Computed values

compound; symmetry; method; nearest neighbours (N–O) [Å]; nearest neighbours (Np–O) [Å]; nearest neighbours (K–O) [Å]
monoclinic KNpO2(NO3)3; #15; r2SCAN+U; 1.21; 1.74; 2.83